At the a learned potential, Reuss's bound at 300 K, on a structure that the potential relaxed and DFT didn't level, BaTb2MgO5 (Immm) shows a MLIP-predicted bulk modulus (Reuss average) at 300 K of 130.1 GPa.